DFT results

Task: estimate the HSE06-D3(BJ)//r2SCAN+rVV10 result for the ligand transfer F* + B(OCH3)3 → OCH3* + BF(OCH3)2, which hands OCH3 to a top Hf atom (originally bonded to 5 F and 3 O) on fluorinated monoclinic HfO2(-111), with 18.3 F per nm² (1.31 nm² cell) (remark: r2SCAN+rVV10 missed its lab check on barriers; a higher saddle may lie on the way; other bonds change too; the barrier may be largely the molecule's release from another site; the product has a lower form; the starting site has a lower form; the surface is metastable, as it has a lower form).
Answer: highest overall barrier between any state and a later state, with the desorption step counted 0.93 eV

Task: estimate the r2SCAN+rVV10 result for the ligand transfer F* + HCl → Cl* + HF, which hands Cl to a top Al atom (originally bonded to 2 O and 2 F) on (0001) surface of fluorinated α-Al₂O₃, 10.2 F atoms/nm² (simulation cell with a 1.37 nm² cross-section parallel to the surface) (remark: this method missed its lab check on barriers; a more strongly bound state lies off this path; no saddle was found; the starting site has a lower form).
Answer: highest overall barrier between any state and a later state, with the desorption step counted 0.65 eV